amorphous InGaZnO₄, H atom (neighbours Ga at 1.58 Å (which has 3 O), In at 2.43 Å (4 O); nearest O at 2.61 and 2.83 Å) at an O vacancy holding one H (charge +1; as H on metal; the missing O was bonded to 1 In, 1 Ga and 1 Zn; nearest metals Ga at 1.8 Å, Zn at 2.1 Å, In at 2.4 Å, Zn at 3.0 Å and Ga at 3.5 Å)
functional: HSE06 on r2SCAN geometries
remark: such values missed their lab check, which had only other elements; a learned potential made the glass; includes a lasting rearrangement of the glass
quadrupolar coupling C_Q(²H): 0.069 MHz
asymmetry parameter of the nuclear quadrupole interaction: 0.10